ordered In$_{0.2}$Al$_{0.8}$N (space group No. 44), biaxially strained by -1% in the (001) plane
functional: PET-MAD-S 1.6 (machine-learned potential)
mean phonon thermal conductivity κ$_{ph}$ at a temperature of 300 K: 80.36 W/m-K
average lattice thermal conductivity of the isotopically pure crystal at 300 K: 80.68 W/m-K

Sn₄SSeTe₂ (space group R3̄m), cell parameters taken from Pb₄SSeTe₂
functional: HSE06 hybrid DFT
calculated band-gap energy: 0.2 eV

calcium hafnate (CaHfO$_{3}$) (space group No. 148)
functional: vdW-DF-cx
calculated band-gap energy: 5.0 eV

TaRh$_{2}$In intermetallic (space group No. 225)
functional: GGA-PBEsol
formation energy from the elements: -0.4 eV per atom